Calculated properties

Compound  Space group  Case  Functional  Remark  Calculated band gap [eV]  lab value
orthorhombic Au3NaS2Se2Zr  Cmm2, no. 35  -  r2SCAN0+SOC  -  1.7  -
cubic F3InTa  Pm-3m, no. 221  -  r2SCAN+rVV10  doubtful: a missing or small moment may come from starting with too little spin, or none  0.0  -
orthorhombic GeMoSi2Ti4  Cmcm, no. 63  -  HSE06 hybrid DFT  -  0.0  -
SrSc4Ga5  P4/mmm  -  r2SCAN meta-GGA  -  0.0  -
monoclinic Au4V  C2/m, no. 12  sheared by +1.2% between the [010] and [100] axes  PBEsol+DMFT  -  0.0  -
rhombohedral BaO3Si  R-3m, no. 166  under biaxial strain of +1.5% in the (0001) plane, other dimensions fixed  TM  -  3.4  -
hexagonal Xe  P6_3/mmc, no. 194  (0001) in-plane biaxial strain of -2.4%  HSE06+D3  -  7.4  unstrained Xe (solid): band gap 9.3 eV (direct)
hexagonal GeSb4Te7  P-3m1  +4.5% shear strain between [0001] and [1-100]  DFT-LDA  -  0.2  GeSb4Te7 (amorphous): optical gap 0.5 eV (film, optical transmission)
cubic Ni7W  Fm-3m, no. 225  uniaxial strain ∥ [111]: +2.4%  DFT (PBEsol)  -  0.0  -
monoclinic Ba2Mg4PdPt  Pm, no. 6  -  HSE06 hybrid DFT  -  0.0  -
rhombohedral MoTa2W4  R-3m, no. 166  uniaxial strain ∥ [0001]: -1.2%  DFT (PBEsol)  -  0.0  -
tetragonal Co2MnPd9  P4/mmm, no. 123  fixed MnCo2Ni9 cell  r2SCAN meta-GGA  -  0.0  -